RPBE predicts that Mn at the coincidence interface of Rh(111) with Ti(0001) (one solute atom per 1.00 nm², matched at 16:13 surface cells, rotated by 13.9°, Ti strained by 1.6% and 1.6%) (remark: the same calculation in r2SCAN missed its lab check; an idealized interface, with no sites tried inside the Ti; the conductor would break within itself first) has a free-surface minus interface segregation energy per solute atom (Rice-Wang, negative = embrittling), with the solute on the Rh fracture surface of -0.08 eV.